Calculated properties

When BBe₄PS₄ (R3m, no. 160) is calculated with HSEsol, the enthalpy of formation is -0.99 eV per atom. We ran r2SCAN on Na3AuRu4O12 (R3) and found that its enthalpy of formation is -1.18 eV per atom. When NaPrTe2 (I4/mcm) is calculated with r2SCAN+rVV10, the enthalpy of formation is -1.32 eV per atom. When In₃S₂Sc₃Se₄ (P3̄m1, no. 164) is calculated with r2SCAN+rVV10, the enthalpy of formation is -1.41 eV per atom. We ran r2SCAN on HfO₄₀Sn₄TcTi₁₄ (P1̄, no. 2) and found that its enthalpy of formation is -2.94 eV per atom. We ran r2SCAN+rVV10 on tetragonal bismuthyl chloride and found that its enthalpy of formation is -1.50 eV per atom. In the lab, it shows a formation enthalpy of -369 kJ/mol (tetragonal). When Cu3SnTa3O11 (R-3c) is calculated with r2SCAN+U, the enthalpy of formation is -2.32 eV per atom. We ran r2SCAN on C3S (P4/ncc, no. 130) and found that its enthalpy of formation is -3.29 eV per atom. Measurements on Ca3SiO5 (phase not stated) find a formation enthalpy of -2929.2 kJ/mol (single crystal, 298 K). We ran r2SCAN on GeO₅SrZr (C2/c, no. 15) and found that its enthalpy of formation is -2.99 eV per atom. When Co₃Ni₂Pt (C2, no. 5) is calculated with r2SCAN, the enthalpy of formation is -0.04 eV per atom. We ran r2SCAN on As₄Si₃TeZr₄ (Pmm2, no. 25) and found that its enthalpy of formation is -0.86 eV per atom. We ran r2SCAN on Mn₂O₆Ti (Pnnm, no. 58) and found that its enthalpy of formation is -2.44 eV per atom.